Simulation summary

Crystal; Case; Functional; Remark; Result
aqueous ligand exchange [MoF(H2O)5]²⁺ + F⁻ → [MoF2(H2O)4]⁺ + H2O; -; ωB97M-V/SMD//B3LYP-D4 with no outer waters; "this method missed its lab check; the method's mean absolute error on like measurements is 8.1 log units"; "lg K for complex formation at 25 °C 19.2; standard-state reaction Gibbs free energy (25 °C) -109.4 kJ/mol"
(2×1) Si(001) with H termination everywhere else; band of the rock of GeH3 bonded to Ge (2 modes per cell) at the reacting site before the step GeH3* → GeH* + H2(g) (at the two atoms of one dimer (Ge-GeH3 and Ge-H)), cell area 2.4 nm²; rev-vdW-DF2; not checked against measurements; absolute IR intensity A per cell (E-field perpendicular to the surface) 1.3 km/mol
host O atom near the interface of a-Al2O3 on a-In3GaZn2O8; 1.1 Å into the amorphous In3GaZn2O8 from interface 1, total charge +1, reaction: O-H → H on another O, sought towards the channel's middle; DFT-HSE06; "one path at one site in one model; may include a change elsewhere in the stack; not checked against measurements"; "forward energy barrier 1.87 eV; reverse activation energy 0.52 eV; total-energy change from initial to final state 1.34 eV"
the reaction SiClI2* → SiI2* + Cl* on Si-terminated IrSi(011) (axes b < a < c); -; r²SCAN+rVV10//rev-vdW-DF2; "the same calculation in rev-vdW-DF2 missed its lab check; the saddle has no imaginary mode on a rigid slab"; forward barrier Ea,fwd, referenced to the adsorbed reactant 0.14 eV